Computed values

| crystal | system | functional | remark | adsorption energy of the reactant before it reacts (negative values mean binding) [eV] | net reaction energy including product desorption, from separated reactants to separated products [eV] | E_rxn with the gaseous product still adsorbed, relative to the separated reactants [eV] | desorption energy of the gas-phase product [eV] |
|---|---|---|---|---|---|---|---|
| OH-terminated α-cristobalite SiO2(101), 4.9 single SiOH/nm² | reaction Hf-O-H* + SiMe3(NMe2) → Hf-O-SiMe3* + HNMe2 (next cycle's ligand exchange; following O-H* + HfCl4 → O-HfCl3* + HCl and then O-HfCl3* + H2O → O-HfCl2(OH)* + HCl and then O-HfCl2(OH)* + H2O → O-HfCl(OH)2* + HCl and then O-HfCl(OH)2* + H2O → O-Hf(OH)3* + HCl; the grafted Hf is bonded to one O and one OH of the surface), 1.63 nm² cell | ωB97M-V//r2SCAN+rVV10 | not checked against measurements | -1.05 | -1.07 | -1.37 | 0.30 |
| Cl-covered Si(001)-2×1, strained by +3.0% in its plane | reaction SiH4(g) + Cl* → H* + SiH3Cl(g) (exchange with a surface group; the two bonds swap partners) at a surface Si atom, 2.51 nm² cell | r2SCAN+rVV10 | not checked against measurements | -0.12 | 0.00 | -0.09 | 0.09 |